Simulation summary

At the HSE06-D3(BJ)//r2SCAN+rVV10 level, the etch step (*O)2SiF(OH) + HCl(g) → (*O)2SiClF + H2O(g) (HCl replacing OH) on (0001)-oriented α-quartz (SiO2) with 9.7 × 10¹⁴ geminal surface hydroxyls per cm² (1.44 nm² surface cell) (remark: r2SCAN+rVV10 missed its lab check on barriers) shows an activation barrier (from the adsorbed state) of 1.15 eV, a transition-state energy (relative to the separated reactants) of 0.85 eV, a reverse barrier (from the adsorbed products) of 0.73 eV and an overall barrier (largest rise from any state to a later one, desorption included) of 1.15 eV. According to rev-vdW-DF2//r2SCAN+rVV10, the etch step (*Si)GeCl3 + H2O(g) → *SiH + GeCl3(OH)(g) (H2O breaking the last Ge-Si back bond) on H-Si(111) surface with each top Si atom singly terminated (1.15 nm² surface cell) (remark: r2SCAN+rVV10 missed its lab check on barriers) has an activation barrier (from the adsorbed state) of 2.31 eV, a transition-state energy (relative to the separated reactants) of 2.08 eV and a reverse barrier (from the adsorbed products) of 1.76 eV. According to HSE06-D3(BJ)//r2SCAN+rVV10, the reaction H* + H* → H2(g) (recombinative desorption) at the two atoms of one dimer (Ge-H and Ge-H) on otherwise clean Si(001)-2×1, with its top two layers of Ge (2.36 nm² surface cell) (remark: r2SCAN+rVV10 missed its lab check on barriers; a higher saddle may lie on the way; other bonds change too; the surface rearranged as it relaxed) has an activation barrier of 1.98 eV and a reverse barrier (from the adsorbed products) of 0.92 eV.